Simulation summary

A neutral S antisite on the Se site (next to 3 Cd and 1 Zn) in Cd3Zn5S5Se3 in #1 (32-atom host supercell, chemical potentials taken from the elemental phases) was studied in r2SCAN+D3(BJ) (remark: doubtful: it includes the strain energy of another functional's geometry), where its defect formation energy equals -0.3 eV.
A neutral missing H atom in Fr2PdH6 in #225 (36-atom host supercell, chemical potentials taken from the elemental phases) was studied in r²SCAN, where its defect formation energy equals 0.9 eV.